First-principles data

oxidative addition reaction IrCl(CO)3 + HI → IrHClI(CO)3 in the gas phase; PW6B95-D3(BJ)//ωB97X-D3(BJ) (remark: the same calculation in ωB97M-V missed its lab check on transition metals' reaction enthalpies; the path may end in a higher isomer of the product); ΔrH(298 K) -58.9 kJ mol⁻¹
amorphous In-Ga-Zn oxide (In:Ga:Zn = 4:1:1), Zn atom (neighbours O at 1.93, 1.98, 2.00 and 2.40 Å; H at 1.69 Å; nearest metal Ga at 2.92 Å; 1.69 Å from the defect) at interstitial H (charge -1; as H on metal; nearest metals Zn at 1.7 Å, In at 1.8 Å, Ga at 2.8 Å, In at 3.3 Å and In at 3.4 Å); DFT-r2SCAN (remark: such values missed their lab check; a learned potential made the glass; usually not the lowest form at this charge); ⁶⁷Zn C_Q -21.5 MHz; ηQ 0.44
HfO2 (Pca2_1), (V_O + Mg_Hf) complex, charge -1, spin 1/2, on the O site with 3 Hf at a mean 2.10 Å, about C1 symmetry, nucleus: O with 2 Hf at 2.00 to 2.08 Å and 1 Mg at 2.12 Å, 3.18 Å from the atom with the most spin; DFT-HSE06 (remark: the electron may be partly the host's own); smallest-magnitude principal value of the ¹⁷O hyperfine tensor -20.0 MHz; ¹⁷O HFC principal value Aii (second largest in magnitude) -20.1 MHz; ¹⁷O HFC principal value Aii (greatest in magnitude) -29.3 MHz; core-polarisation term of the isotropic ¹⁷O HFCC 2.10 MHz
interstitial Au in organosilicate glass (SiCOH) with a methyl-to-Si ratio of 1, q = 0, average of the lowest-energy sites of the cells; HSE06 on r²SCAN geometries (remark: not checked against measurements; the glass is a bond-switching model); E_sol (ref. free Au atom) 0.05 eV
atomic O on the Mo/Si-terminated tetragonal MoSi2(110) surface, 1.9 × 10¹⁴ O atoms/cm², lowest-energy position; rev-vdW-DF2 (remark: this method missed its lab check on pure metals); E_ads(O) vs. H2O(g) − H2(g) (exothermic if < 0) -1.04 eV
amorphous InGaZnO_x (In/Ga/Zn molar ratio 3/1/1), In atom (bonded to 5 O at 2.07 to 2.28 Å), melt-quench model no. 5, without defects; LAK on r²SCAN geometries (remark: such values missed their lab check, which had only other elements; a learned potential made the glass); ¹¹⁵In quadrupole coupling C_Q (eQV_zz/h) 168 MHz
clean silicon (111)-2×2 with adatoms, band of the antisymmetric As-H stretch of AsH2 bonded to Si (one mode per cell) at the reacting site after the step AsH3(g) → AsH2* + H* (at an adatom and the nearest rest atom (bare Si and bare Si)), cell area 1.5 nm²; DFT-PBEsol (remark: not checked against measurements; the product may have lower forms; rough, from few k-points); per-cell infrared absorption intensity summed over x and y in the surface plane 42 km/mol
monolayer α-In2Se3-type In2Se2Te whose planes run Se, In, Te, In, Se from the bottom, single-domain polarization reversal in a frozen cell, starting from fourfold metal below, sixfold above, reaction coordinate s = path length in all-atom coordinates; r²SCAN+rVV10 (remark: not checked against measurements); height of the middle anion above the metals' mean at s = 2.07 Å 0.12 angstrom; height of the middle anion above the metals' mean at s = 2.39 Å 0.04 angstrom; height of the middle anion above the metals' mean at s = 2.63 Å 0.00 angstrom
missing O atom with added F near the Al2O3-on-In-terminated-InP(001) interface, 0.1 Å into the amorphous Al2O3 from interface 1, the upper cation-terminated (001) face of InP against Al2O3; DFT-HSE06 (remark: one site in one model); net spin magnetic moment in charge state 0 1 μB; minimum bond length at the F atom (F–Al bond), charge state 0 1.731 angstrom; IAO partial charge on F (charge state 0) -0.52 e; largest atomic Hirshfeld spin population, on In, charge state 0 0.45 μB
bixbyite In2O3, (Mo_In + C_O) complex, ground-state configuration in each charge state; DFT-HSE06 (remark: an unsure charge correction; its two charges lie on unlike sites or axes; not checked against measurements); d(ET − EV)/dp, +3/+1 level -22 meV/GPa; shift per unit pressure of the (+3/+1) trap depth measured from the conduction band edge, EC − ET 59 meV/GPa
slab of Ge(111) whose top-layer atoms are each capped with one H, etch step (*Ge)GeCl3 + HF(g) → *GeH + GeCl3F(g) (HF breaking the last Ge-Ge back bond), 1.25 nm² surface cell; HSE06-D3(BJ)//r²SCAN+rVV10 (remark: not checked against measurements); adsorption energy E_ads before reaction (negative = exothermic) -0.23 eV; energy of the separated products relative to the separated reactants 0.82 eV; reaction energy before product desorption (relative to isolated reactants) 0.47 eV; E_des of the gaseous product 0.36 eV
amorphous ternary oxide containing indium and zinc in a mole ratio of 1 to 3, O atom (bonded to 4 Zn; 2.80 Å from the defect) at an O vacancy holding one H (charge +1; as H on metal; the missing O was bonded to 1 In and 3 Zn; nearest metals Zn at 1.7 Å, Zn at 2.2 Å, In at 2.2 Å, Zn at 2.5 Å and Zn at 3.2 Å); DFT-r2SCAN (remark: not checked against measurements; a learned potential made the glass; without the cell's charged background, about 0.2 eV higher per unit of positive charge; with the core hole its sign may differ); initial-state O 1s core-level binding energy shift relative to the O average in the defect-free film 0.02 eV; change in the atom's initial-state O 1s binding energy on introducing the defect 0.20 eV
P at the coincidence boundary between Ir (111) and hexagonal wurtzite AlN (000-1) terminated by N, one impurity atom per 0.77 nm², near-coincidence match of 4:3 surface cells, in-plane rotation 30°, misfit accommodated by straining AlN 1% and 1%; RPBE (remark: the same calculation in r2SCAN missed its lab check; an idealized interface, with no sites tried inside the AlN; the fracture surfaces are metastable); change in Griffith work of interfacial separation per solute atom (Rice-Wang, negative if embrittling), solute on the iridium fracture surface -1.78 eV
amorphous ternary oxide containing indium and zinc in a mole ratio of 2 to 1, O atom (of a hydroxyl; neighbours In at 2.14 Å (which has 5 O), In at 2.24 Å (6 O); H at 0.992 Å; 0.99 Å from the defect) at two interstitial H from a split H2 (charge 0; as one H on metal and a hydroxyl; the metals nearest to either H are Zn at 1.6 Å, Zn at 1.7 Å, In at 2.6 Å, Zn at 2.6 Å and In at 2.6 Å); HSE06 ΔSCF on r²SCAN geometries (remark: a learned potential made the glass); O 1s chemical shift in binding energy, referenced to the average of all O sites in the defect-free film 1.19 eV
gaseous SiMeCl3, name: trichloro(methyl)silane; G0W0@ωB97X-D3(BJ)//ωB97X-D3(BJ); binding energy of occupied level 1, counted from the highest, with levels of like energy grouped 11.9 eV; binding energy of occupied level 2, counted from the highest, with levels of like energy grouped 12.2 eV; binding energy of occupied level 3, counted from the highest, with levels of like energy grouped 12.9 eV; binding energy of occupied level 4, counted from the highest, with levels of like energy grouped 14.2 eV; binding energy of occupied level 5, counted from the highest, with levels of like energy grouped 14.3 eV; binding energy of occupied level 6, counted from the highest, with levels of like energy grouped 15.5 eV
vacant O site near the boundary between non-crystalline HfO2 and non-crystalline In3GaZn2O8, 2.0 Å into the amorphous In3GaZn2O8 from interface 2, total charge 0, reaction: the O vacancy + H2 → 2 H on its cations; DFT-HSE06 (remark: one path at one site in one model; only one step of a longer route, starting from an intermediate; not checked against measurements); barrier for the forward reaction 0.59 eV; back-reaction barrier, Eb,rev 0.81 eV; ΔE = E_final − E_initial -0.22 eV
GaN(0001) with three OH and one H2O per four outermost Ga atoms, one on each, F atom (in F6Mo; bonded to Mo, and to Ga of the surface; one of 2 alike) of reacted MoF6 (turned into F6MoO (with O from the slab, on Ga)), coverage 0.95 × 10¹⁴ cm⁻²; r²SCAN+rVV10 (remark: the slab has an unscreened polarization field; the surface is metastable, as it has a lower form; other products may be lower); fluorine–molybdenum bond length 2.16 angstrom; bond length between adsorbate F and surface Ga 2.00 angstrom; z − z(top heavy atom of the adsorbate-free surface) -0.2 angstrom
amorphous InGaZnO_x (In/Ga/Zn molar ratio 2/1/2), In atom (bonded to 6 O; 4.00 Å from the defect) at an O vacancy holding one H (charge +1; as H on metal; the missing O was bonded to 3 In and 1 Zn; nearest metals In at 1.8 Å, Zn at 2.0 Å, In at 2.2 Å, Ga at 3.5 Å and Zn at 3.7 Å); LAK on r²SCAN geometries (remark: such values missed their lab check, which had only other elements; a learned potential made the glass; includes a lasting rearrangement of the glass); ¹¹⁵In quadrupole coupling C_Q (eQV_zz/h) -217 MHz
amorphous ternary oxide containing gallium and zinc in a mole ratio of 5 to 1, Ga atom (bonded to 4 O; 3.17 Å from the defect) at an O vacancy holding two H (charge +2; as one H on metal and a hydroxyl; the missing O was bonded to 3 Ga; nearest metals Ga at 1.9 Å, Ga at 2.0 Å, Ga at 2.1 Å, Zn at 3.0 Å and Ga at 3.1 Å); DFT-r2SCAN (remark: not checked against measurements; a learned potential made the glass; without the cell's charged background, about 0.2 eV higher per unit of positive charge; with the core hole its sign may differ); initial-state Ga 1s core-level binding energy shift relative to the Ga average in the defect-free film -0.06 eV; change in the atom's initial-state Ga 1s binding energy on introducing the defect 0.13 eV
ordered Hf0.5Zr0.5O2 (Pc), (V_O + Si_Hf) complex, O site, CN = 2 Hf + 1 Zr, ⟨d⟩ = 2.11 Å, M = 0 μB (q = 0) and 1 μB (q = -1), metastable geometry for q = 0; DFT-r2SCAN; mass-weighted displacement ΔQ between charge states 0 and -1 4.51 amu^½ Å; largest atom displacement on changing charge state, 0/-1 0.62 angstrom
non-crystalline GeS2, one triplet O2 molecule, single-cell bottleneck, center-to-nearest-atom distance 2.42 Å in the pristine glass, closest approach 2.88 Å between O and S; r²SCAN on r²SCAN+rVV10 geometries (remark: not checked against measurements; a learned potential made the glass; the search can miss sites where the gas takes an electron or reacts; one of the path's saddles is unconfirmed, so the barrier may be too low); energy barrier for permeation from the gas phase to the highest saddle point on the most favourable path through the glass 0.61 eV; ETS − E_min for diffusion (TS: highest point of the easiest path through the glass, min: lowest-energy site) 0.66 eV
amorphous InGaZnO_x (In/Ga/Zn molar ratio 2/3/1), O atom (bonded to 1 In, 1 Ga and 1 Zn at 1.88 to 2.12 Å), melt-quench model no. 3, without defects; LAK on r²SCAN geometries (remark: such values missed their lab check; a learned potential made the glass); ¹⁷O quadrupole coupling constant (C_Q) -3.42 MHz
gas-phase conversion of Zr(NH2)2Cl2 to Zr(NH2)3Cl via protonolysis by NH3 with release of HCl; ωB97X-D3(BJ); length of the reacting Zr–Cl bond in the first reactant 2.36 angstrom; MBO of the reacting Zr–Cl bond in reactant 1 1.01; Hirshfeld atomic charge on zirconium in reactant 1 0.71 e; length of the hydrogen–nitrogen bond that reacts in the second reactant 1.01 angstrom; Mayer bond index for the H-N bond that reacts in the second reactant 1.00
gas-phase abstraction Cu(P(CH3)3)(acac) + H → Cu(CH3C(O)CHC(CH2)O)(P(CH3)3) + H2, acac: acetylacetonate; ωB97M-V//ωB97X-D3(BJ) (remark: this method missed its lab check on transition metals' reaction enthalpies); ΔrH(298 K) -34.9 kJ mol⁻¹; Gibbs free energy of reaction at 100 °C and 1 bar -42.0 kJ mol⁻¹; Gibbs free energy of reaction at 200 °C and 1 bar -44.3 kJ mol⁻¹; Gibbs free energy of reaction at 300 °C and 1 bar -46.8 kJ mol⁻¹; Gibbs free energy of reaction at 400 °C and 1 bar -49.4 kJ mol⁻¹
adsorbed CH2 on Co/Si-terminated CoSi2(110); optB88-vdW//rev-vdW-DF2 (remark: the same calculation in rev-vdW-DF2 missed its lab check); formation energy w.r.t. CH4(g) + H2(g) 0.35 eV
CH3NH* dissociation into CH3* and NH* on Pt(111); harmonic transition-state theory on r²SCAN+rVV10//rev-vdW-DF2 (remark: the same calculation in rev-vdW-DF2 missed its lab check on barriers); log₁₀ of the forward rate constant kf (s⁻¹) at 200 °C -4.8; log₁₀ of the forward rate constant kf (s⁻¹) at 300 °C -1.6; log₁₀ of the forward rate constant kf (s⁻¹) at 400 °C 0.7; log10 of the reverse rate constant in s⁻¹ at 300 °C, per site at unit coverages -6.5
an uncharged 180° domain wall in an SnS-type monolayer of PbSnTe2 (Sn and Te above, Pb and Te below), started on a row with an upper metal, two walls per 10 cells; r²SCAN+rVV10 (remark: not checked against measurements; the walls overlap; the wall may be at a saddle, and functionals differ widely); σDW (negative if stripe domains are more stable) 6.17 meV/Å; maximum polar displacement within a domain as a fraction of the single-domain value 0.71
CH3C(O)2CHC(CH)O* dissociation to CH3C(O)2CHC(C)O* + H* at the (100) surface of rhodium; RPBE//rev-vdW-DF2 (remark: not checked against measurements); reaction energy for separately adsorbed reactants and products -0.11 eV
interstitially incorporated H in amorphous In–Ga–Sn–Zn–O (atomic ratio In:Ga:Sn:Zn = 2:1:1:2), 145-atom model no. 2; DFT-r2SCAN (remark: a learned potential made the glass; not checked against measurements); average site energy over all O sites, referenced to the lowest-energy configuration found, q = +1 0.86 eV; σ(E) across all O sites at charge +1 0.35 eV
Zn-doped GaAlAs2 (P-4m2, 6.25% of Ga sites substituted, 6.8×10²⁰ cm⁻³), ordered alloy phase, periodic dopants in the neutral charge state, undoped r2SCAN lattice vectors, spin-orbit effects omitted; DFT-r2SCAN (remark: not checked against measurements); folding-corrected band slope dE/dk at the Fermi surface relative to the undoped band's 0.98; band-unfolding weight on the Fermi surface 95 %; Zn character of the band at the Fermi surface 2.5 %; replaced-atom character of the undoped band at the Fermi surface 0.9 %
Mg6 cluster on Ir(111), most favorable lying-down configuration; r²SCAN+rVV10; minimum Mg–Mg distance within the cluster 3.00 angstrom; nearest-neighbor distance to a surface Ir atom 2.53 angstrom; Bader charge transfer from the cluster to the support (positive when the cluster loses electrons) 7.09 e; Σm_Hirshfeld over the cluster atoms (spin only) 0.0 μB; cluster/support interaction energy with the isolated cluster kept at its adsorbed geometry (positive for attraction) 15.05 eV
interstitial O near the a-HfO2/a-SiO2 interface, 4.0 Å from interface 1 in a-SiO2, bonded to 2 O for q = +2 and to 3 Hf for q = -2; DFT-r2SCAN (remark: one site in one model; one charge is only metastable; its depth differs with its charge; the same calculation in HSE06 missed its lab check); defect level (+2/+1) above EV of a-HfO2 -0.02 eV